{"formula": "Na3B7O12", "sg": "P-1", "xc": "DFT-r2SCAN", "closest B–O contact distance [Å]": 1.35, "closest Na–O contact distance [Å]": 2.23}
{"formula": "C13H13BrN2O2", "sg": "P21", "xc": "r2SCAN+rVV10", "closest H–N contact distance [Å]": 1.01, "closest C–H contact distance [Å]": 1.08, "closest C–N contact distance [Å]": 1.16, "closest C–O contact distance [Å]": 1.21, "C–C nearest-neighbor distance [Å]": 1.39, "closest C–Br contact distance [Å]": 1.90}
{"formula": "intermetallic CaZrRh₂", "sg": "P4/mmm, no. 123", "xc": "DFT-r2SCAN", "closest Zr–Rh contact distance [Å]": 2.77, "closest Ca–Rh contact distance [Å]": 3.06}
{"formula": "CsSi₂P₃", "sg": "C2/c, no. 15", "xc": "DFT-r2SCAN", "closest Si–P contact distance [Å]": 2.24, "Cs–Cs nearest-neighbor distance [Å]": 3.63}
{"formula": "Zr3Ni3PdAs4", "sg": "Pm", "xc": "DFT-r2SCAN", "closest Ni–As contact distance [Å]": 2.33, "closest Pd–As contact distance [Å]": 2.54, "closest Zr–As contact distance [Å]": 2.66}
{"formula": "SrNi2P", "sg": "R-3m", "xc": "DFT-r2SCAN", "closest Ni–P contact distance [Å]": 2.30, "closest Sr–Ni contact distance [Å]": 2.99}
{"formula": "indium zirconium selenide (In₂ZrSe₃)", "sg": "P2₁/m, no. 11", "xc": "r2SCAN+rVV10", "closest Zr–Se contact distance [Å]": 2.62, "closest In–Se contact distance [Å]": 2.87}
{"formula": "calcium copper chloride (CaCuCl₄)", "sg": "P2₁/c, no. 14", "xc": "r2SCAN+U+rVV10", "closest Cu–Cl contact distance [Å]": 2.28, "closest Ca–Cl contact distance [Å]": 2.71}